DFT results

| compound | space group | theory | theoretical band gap [eV] |
|---|---|---|---|
| Au3AgIn5 | I-4m2 | PBEsol | 0.00 |